At the CCSD(T)//ωB97X-D3(BJ) level, gaseous MoOBr4 (name: tetrabromooxomolybdenum) (remark: not checked against measurements) shows a vertical ionization energy of 9.77 eV, an adiabatic ionization energy (the cation is rearranged) of 9.19 eV, a vertical electron affinity of 4.26 eV, an adiabatic electron affinity of 4.52 eV and an anion vertical detachment energy of 4.53 eV. According to B2GP-PLYP-D3(BJ)//ωB97X-D3(BJ), gaseous Ni(CO)3(N2) (name: tricarbonyl(dinitrogen)nickel) (remark: not checked against measurements; the double hybrid and the other functionals disagree; an electronic state is unsure) has a vertical ionization energy of 10.24 eV. According to PBE0-D3(BJ)//ωB97X-D3(BJ), gaseous GeEtCl3 (name: trichloro(ethyl)germane) (remark: not checked against measurements) has a vertical ionization energy of 10.68 eV, an adiabatic ionization energy of 9.97 eV, an adiabatic electron affinity of 1.28 eV and an anion vertical detachment energy of 3.05 eV. According to B2GP-PLYP-D3(BJ)//ωB97X-D3(BJ), gaseous AsH2Et (name: ethylarsine) has a vertical ionization energy of 9.35 eV and an adiabatic ionization energy of 8.74 eV. According to PBE0-D3(BJ)//ωB97X-D3(BJ), gaseous InCl(AsH3) (name: (arsine)chloroindium) (remark: not checked against measurements) has a vertical ionization energy of 8.76 eV, an adiabatic ionization energy of 8.23 eV, a vertical electron affinity of 0.38 eV, an adiabatic electron affinity of 0.50 eV and an anion vertical detachment energy of 0.59 eV. According to ωB97M-V//ωB97X-D3(BJ), gaseous PCl5 (name: phosphorus pentachloride) has a vertical ionization energy of 10.93 eV. At the r2SCAN-D4//ωB97X-D3(BJ) level, gaseous Mo(NtBu)(NMe2)2 (name: (tert-butylimido)bis(dimethylamido)molybdenum) (remark: not checked against measurements; a ground state's spin is unsure) shows a vertical ionization energy of 5.26 eV, an adiabatic ionization energy of 5.29 eV and an adiabatic electron affinity of 0.61 eV. According to B2GP-PLYP-D3(BJ)//ωB97X-D3(BJ), gaseous Sn(allyl) (name: (allyl)tin) (remark: not checked against measurements) has a vertical ionization energy of 6.37 eV, an adiabatic ionization energy of 6.34 eV, a vertical electron affinity of 0.34 eV, an adiabatic electron affinity (the anion is rearranged) of 0.65 eV and an anion vertical detachment energy (the anion is rearranged) of 1.08 eV. At the r2SCAN-D4//ωB97X-D3(BJ) level, gaseous Ti(NMe2)(OH) (name: (dimethylamido)(hydroxo)titanium) (remark: not checked against measurements) shows a vertical ionization energy of 6.31 eV, an adiabatic ionization energy of 6.14 eV, a vertical electron affinity of 0.16 eV, an adiabatic electron affinity of 0.23 eV and an anion vertical detachment energy of 0.27 eV. According to ωB97M-V//ωB97X-D3(BJ), gaseous Ti(OtBu)2 (name: bis(tert-butoxo)titanium) (remark: not checked against measurements) has a vertical ionization energy of 6.32 eV, an adiabatic ionization energy of 6.08 eV, a vertical electron affinity of 0.59 eV, an adiabatic electron affinity of 0.69 eV and an anion vertical detachment energy of 0.69 eV. At the CCSD(T)//ωB97X-D3(BJ) level, gaseous HfI(NMe2) (name: (dimethylamido)iodohafnium) (remark: not checked against measurements) shows a vertical ionization energy of 6.81 eV, an adiabatic ionization energy of 6.60 eV and an adiabatic electron affinity of 0.74 eV. According to PBE0-D3(BJ)//ωB97X-D3(BJ), gaseous Ru(EtCp)Et(CO) (name: carbonyl(ethyl)(ethylcyclopentadienyl)ruthenium) (remark: not checked against measurements) has a vertical ionization energy of 7.33 eV, an adiabatic ionization energy of 6.88 eV, an adiabatic electron affinity (the anion is rearranged) of 0.66 eV and an anion vertical detachment energy (the anion is rearranged) of 1.70 eV. At the CCSD(T)//ωB97X-D3(BJ) level, gaseous Mg(SiH3)2 (name: bis(silyl)magnesium) (remark: not checked against measurements) shows a vertical ionization energy of 8.55 eV, an adiabatic ionization energy of 8.01 eV, a vertical electron affinity of 0.10 eV, an adiabatic electron affinity of 0.79 eV and an anion vertical detachment energy of 1.41 eV. At the CCSD(T)//ωB97X-D3(BJ) level, gaseous BMeCl2 (name: dichloro(methyl)borane) shows a vertical ionization energy of 11.62 eV and an adiabatic ionization energy of 10.98 eV. At the r2SCAN-D4//ωB97X-D3(BJ) level, gaseous Pt(PF3)4 (name: tetrakis(trifluorophosphine)platinum) (remark: not checked against measurements) shows a vertical ionization energy of 9.47 eV, an adiabatic ionization energy of 8.43 eV, an adiabatic electron affinity of 0.86 eV and an anion vertical detachment energy of 3.19 eV. According to ωB97M-V//ωB97X-D3(BJ), gaseous ReI4 (name: rhenium tetraiodide) (remark: not checked against measurements; unsure, as CCSD(T) disagrees) has a vertical ionization energy of 7.87 eV. According to B2GP-PLYP-D3(BJ)//ωB97X-D3(BJ), gaseous PtOCl2 (name: dichlorooxoplatinum) (remark: not checked against measurements; a ground state's spin is unsure; lacks the spin-orbit correction) has a vertical ionization energy of 10.59 eV. At the B2GP-PLYP-D3(BJ)//ωB97X-D3(BJ) level, gaseous MgF(OH) (name: fluoro(hydroxo)magnesium) (remark: not checked against measurements) shows a vertical ionization energy of 11.32 eV, an adiabatic ionization energy of 10.84 eV, a vertical electron affinity of 0.13 eV, an adiabatic electron affinity of 0.49 eV and an anion vertical detachment energy of 1.08 eV. According to r2SCAN-D4//ωB97X-D3(BJ), gaseous MnOCl (name: chlorooxomanganese) (remark: not checked against measurements) has a vertical ionization energy of 10.01 eV, a vertical electron affinity of 2.53 eV, an adiabatic electron affinity of 2.71 eV and an anion vertical detachment energy of 2.81 eV. At the PBE0-D3(BJ)//ωB97X-D3(BJ) level, gaseous GeCl3(NCO) (name: trichloro(isocyanato)germane) (remark: not checked against measurements) shows a vertical ionization energy of 11.25 eV, an adiabatic ionization energy of 10.89 eV, a vertical electron affinity of 0.63 eV, an adiabatic electron affinity of 1.99 eV and an anion vertical detachment energy of 3.68 eV. According to PBE0-D3(BJ)//ωB97X-D3(BJ), gaseous Rh(iPr-amd)(CO) (name: carbonyl(N,N'-diisopropylacetamidinato)rhodium) (remark: not checked against measurements) has a vertical ionization energy of 6.90 eV, an adiabatic ionization energy of 6.61 eV, a vertical electron affinity of 0.72 eV, an adiabatic electron affinity of 1.20 eV and an anion vertical detachment energy of 1.71 eV. At the r2SCAN-D4//ωB97X-D3(BJ) level, gaseous MoClBr3 (name: tribromochloromolybdenum) (remark: not checked against measurements) shows a vertical ionization energy of 8.33 eV, an adiabatic ionization energy of 8.31 eV, a vertical electron affinity of 1.89 eV, an adiabatic electron affinity of 2.61 eV and an anion vertical detachment energy of 3.15 eV. At the r2SCAN-D4//ωB97X-D3(BJ) level, gaseous TiCp(NH2)2 (name: diamido(cyclopentadienyl)titanium) (remark: not checked against measurements) shows a vertical ionization energy of 6.12 eV, an adiabatic ionization energy of 6.07 eV, an adiabatic electron affinity of 0.00 eV and an anion vertical detachment energy of 0.31 eV. At the B2GP-PLYP-D3(BJ)//ωB97X-D3(BJ) level, gaseous Al(acac)2 (name: bis(acetylacetonato)aluminium) (remark: not checked against measurements) shows a vertical ionization energy of 4.77 eV and an adiabatic ionization energy of 4.43 eV. According to ωB97M-V//ωB97X-D3(BJ), gaseous C2Cl4 (name: tetrachloroethylene) has a vertical ionization energy of 9.32 eV, an adiabatic ionization energy of 9.05 eV and an adiabatic electron affinity of 0.57 eV. According to PBE0-D3(BJ)//ωB97X-D3(BJ), gaseous BeCl (name: beryllium monochloride) (remark: not checked against measurements) has a vertical ionization energy of 8.88 eV, an adiabatic ionization energy of 8.79 eV, a vertical electron affinity of 0.96 eV, an adiabatic electron affinity of 1.05 eV and an anion vertical detachment energy of 1.19 eV. According to B2GP-PLYP-D3(BJ)//ωB97X-D3(BJ), gaseous AsHMe2 (name: dimethylarsine) has a vertical ionization energy of 9.02 eV and an adiabatic ionization energy of 8.35 eV. At the r2SCAN-D4//ωB97X-D3(BJ) level, gaseous TaCl5(C2H4) (name: pentachloro(ethylene)tantalum) (remark: not checked against measurements) shows a vertical ionization energy of 9.99 eV, an adiabatic ionization energy (the cation is rearranged) of 9.03 eV, a vertical electron affinity of 2.09 eV, an adiabatic electron affinity of 2.67 eV and an anion vertical detachment energy of 3.22 eV. At the r2SCAN-D4//ωB97X-D3(BJ) level, gaseous AsF5 (name: arsenic pentafluoride) (remark: this method's mean absolute error is over its lab check's limit; the double hybrid and the other functionals disagree) shows a vertical ionization energy of 14.19 eV. At the PBE0-D3(BJ)//ωB97X-D3(BJ) level, gaseous Si(NMe2)3(OH) (name: tris(dimethylamino)(hydroxy)silane) (remark: not checked against measurements) shows a vertical ionization energy of 7.53 eV and an adiabatic ionization energy of 7.01 eV. At the B2GP-PLYP-D3(BJ)//ωB97X-D3(BJ) level, gaseous HfHF (name: fluorohydridohafnium) (remark: not checked against measurements) shows a vertical ionization energy of 7.33 eV, an adiabatic ionization energy of 7.09 eV, an adiabatic electron affinity of 0.68 eV and an anion vertical detachment energy of 0.79 eV. At the B2GP-PLYP-D3(BJ)//ωB97X-D3(BJ) level, gaseous SO3 (name: sulfur trioxide) shows a vertical ionization energy of 12.80 eV and an adiabatic electron affinity of 2.21 eV.